1. YNi4Al in Cmmm: DFT (r2SCAN) (remark: doubtful: the differences between the cells may be largely numerical noise or rounding) isotropically averaged Drude plasma energy 3.907 eV
2. SrGaB$_2$O$_6$ in R$\bar{3}$, no. 148: rVV10 DOS within ~0.4 eV of E$_F$ 0.566 states/eV per atom
3. Ti4ZnInO2 in P-6m2, +2.4% biaxial strain in the (10-10) plane: DFT (r2SCAN) (remark: without LO-TO splitting) top zone-centre optical mode 476 cm-1
4. In$_2$AlSb$_3$ in Imm2, no. 44: DFT (r2SCAN) minimum optical phonon frequency ω$_{min}$ at the Γ point (imaginary modes negative) 44.55 cm-1, κ$_l$,avg (300 K) 13.63 W/mK, κ$_l$,avg (300 K, no isotope scattering) 13.72 W/mK